| Compound | System | Functional | Remark | C_Q (e²qQ/h) of ¹⁷O [MHz] |
|---|---|---|---|---|
| low-density amorphous structure of InGaZnO4 at 5.24 grams per cubic centimetre | O atom (bonded to 1 Ga and 3 Zn; 2.90 Å from the defect) at an O vacancy holding one H (charge +1; as H on metal; the missing O was bonded to 2 Ga and 1 Zn; nearest metals Ga at 1.8 Å, Ga at 1.9 Å, Zn at 2.6 Å, Zn at 3.0 Å and Zn at 3.2 Å) | LAK on r2SCAN geometries | such values missed their lab check; a learned potential made the glass | 2.36 |